DFT results

PET-MAD-S 1.6 (machine-learned potential) gives CaPtF (R-3m) a shear modulus (Hill average) of 17.68 GPa, a Young's modulus (Hill average) of 49.94 GPa, an elastic constant C11 of 148.9 GPa, an elastic constant C12 of 128.3 GPa, an elastic constant C13 of 47.16 GPa and an elastic constant C33 of 133.3 GPa. TASK predicts that ScInN2 (P-4m2) (-1.5% uniaxial strain along [001]) has a calculated smallest direct gap of 2.859 eV. PBEsol+DMFT gives Ni5Ta (P-62m) a largest lasting moment of a d shell in the paramagnet of 0.097 μB, a largest instantaneous moment of a d shell of 1.038 μB and a mass enhancement of the quasiparticles of 1.414. r2SCAN predicts that PdHgF6 (R-3) has a density of 6.303 g/cm³, a mean distance to the nearest neighbour of 1.966 Å, a lattice constant a of 5.115 Å, a lattice constant c of 14.69 Å and a mean distance from the Pd site to its 6 nearest neighbours of 1.918 Å. Experiment gives it a = 5, c = 14.2 Å (powder). r2SCAN gives zinc-blende AlP (F-43m) a lattice constant a of 5.479 Å, a density of 2.341 g/cm³, a mean distance to the nearest neighbour of 2.372 Å, a shortest distance from Al to its first shell of neighbours of 2.372 Å and a longest distance from Al to its first shell of neighbours of 2.372 Å. Measurements on it find a = 5.43 Å (zincblende (B3)) and a density of 2.36 g/cm³ (sphalerite, X-ray density). MACE-MPA-0 (machine-learned potential) gives LiRbBr2 (Immm) a formation energy of -1.78 eV/atom. r2SCAN gives AlCu3 (Cmmm) (on the lattice of NiCu3) an electron-phonon coupling constant λ of 0.217 and an electrons' mean free path at 300 K of 22.91 nm. rVV10 predicts that ZrAg2Cl6 (R-3) ((0001) plane strained biaxially by +1%) (remark: without LO-TO splitting) has a highest zone-center phonon of 311 cm-1. HSE06 gives AlPt5Ge (P4/mmm) a calculated band gap of 0.00 eV. PBEsol gives Ga2InN2As (Imm2) ((001) plane strained biaxially by +0.75%) a calculated band gap of 0.00 eV. PBEsol predicts that Sn2MgPb2S5 (R-3m) (with the lattice vectors of Pb2CdSn2S5) (remark: without LO-TO splitting) has a highest zone-center phonon of 266 cm-1. r2SCAN gives GaAlBaTe4 (P-42m) a volume of 35.9 Å³/atom.